Calculated properties

| compound | symmetry | system | method | remark | result | lab value |
|---|---|---|---|---|---|---|
| AgS₃ScSn | Cmcm | (010)-oriented surface, 20.5 Å film | GAM | - | E_vac − E_CBM 3.99 eV | - |
| Pt₂STe₃ | C2/m | 2D sheet, 2 layers | r2SCAN+D3(BJ) | - | energy of cleavage 0.38 J m⁻² | - |
| B₄CoNi₃ | Pm | - | r2SCAN | - | calculated density 7.372 g/cm^3; average nearest-neighbor distance 1.943 Å; unit-cell parameter a 3.903 Å; unit-cell edge length b 2.962 Å; c 5.421 Å; lattice angle β of the conventional cell 90.38 deg | - |
| Ga₈S₃Te₅ | P3m1 | Sb_S (site 2 of 3), 1 in 9 | r2SCAN+D3(BJ) | - | unit-cell parameter a 3.926 Å; c 32.58 Å; mean distance between the dopant and its 3 nearest neighbours 2.635 Å; relative change in volume per atom 0.735 % | - |
| Al₆InSb₇ | R3m | neutral v_Al (site 6 of 6), 42-atom cell, from the pure elements | PET-OMat-S (machine-learned potential) | - | defect formation enthalpy ΔHf 2.42 eV | - |
| Cd₂MgSe₃ | P3̄m1 | - | r2SCAN | - | volume 22.2 Å^3/atom | - |
| Al₂CTa₃ | P4₁32 | P_C, 1 in 4 | r2SCAN | - | unit-cell parameter a 7.150 Å; mean distance between the dopant and its 6 nearest neighbours 2.399 Å; relative change in volume per atom 3.924 % | - |
| CoIr₂NiSc₄ | C2/m | - | PBEsol | - | density of states N(E) averaged over approximately EF ± 0.4 eV 0.516 states/eV per atom | - |
| cinnabar-type HgSe | - | Hf_Hg, 1 in 12 | B3PW91 | - | calculated largest gap near EF 0.884 eV; calculated occupied-unoccupied gap 0.884 eV | undoped HgSe (F-43m): band gap 0.0 eV (zero-gap material) |
| Te₆Zr₅ | P3̄m1 | Ru_Zr (site 1 of 4), 1 in 15 | r2SCAN | - | substitutional energy 3.51 eV | - |
| Ga₃Rh₄Sc | R3̄m | (101̄0)-oriented surface, 3.7 Å film | r2SCAN | - | average nearest-neighbor distance 2.499 Å; film thickness measured between the outermost atomic centers 2.992 Å; smallest interatomic separation 2.417 Å | - |
| CuP₂Zr | P4/nmm | (100)-oriented surface, 3.6 Å film | HSE06 | doubtful: it includes the strain energy of another functional's geometry | surface formation energy 1.39 J m⁻² | - |
| 3C-CSi | - | Au_Si, 1 in 27 | PET-OMat-S+D3(BJ) (machine-learned potential) | - | substitutional energy 6.36 eV | - |
| Ag₃Au₂Cu₂ | Cmmm | - | PET-OMAD-S (machine-learned potential) | - | formation energy from the elements -0.01 eV per atom | - |
| Ga₄Pt₁₃Y₆ | Im3̄m | Ni_Pt (next to 6 Y), 1 in 26 | r2SCAN+rVV10 | doubtful: it includes the strain energy of another functional's geometry | substitutional energy 2.21 eV | - |
| Sr2O5I | C2 | (001) surface, 16.9 Å film | vdW-DF2 | - | density of states N(E) averaged over approximately EF ± 0.2 eV 0.467 states/eV per atom | - |
| S₂Se₂TaW | - | As_Se (next to 1 Ta and 2 W) in a sheet, 1 in 12 | PET-OMAD-S (machine-learned potential) | - | substitutional energy 1.45 eV | - |
| Al₄CoNi₃ | Pmmm | - | r2SCAN | - | density of states N(E) averaged over approximately EF ± 0.4 eV 0.486 states/eV per atom | - |
| CN₅Nb₅W | Cm | neutral v_N (site 4 of 5), 36-atom cell | r2SCAN+D3(BJ) | - | density of states N(E) averaged over approximately EF ± 0.4 eV 0.259 states/eV per atom | - |
| GaPd₂Y | Pnma | (001)-oriented surface, 8.3 Å film | r2SCAN+SOC | - | work function φ 3.75 eV | - |
| RuZnZr₂ | P4/mmm | (110)-oriented surface, 11.5 Å film | PBEsol | - | surface formation energy 1.83 J m⁻² | - |
| FeSi | - | (110) slab, about 14 Å thick, with Mn for the outermost Fe | PBEsol | - | calculated band gap 0.00 eV | - |
| Ag₇Sn | Fm3̄m | neutral Agᵢ, 32-atom cell | HSE06 | doubtful | density of states N(E) averaged over approximately EF ± 0.4 eV 0.252 states/eV per atom | - |
| AuBr₃K | - | (100) slab, about 11 Å thick (on the ordered crystal's own axes), with I for the outermost Br | r2SCAN | - | ionization potential (IP) 5.56 eV | - |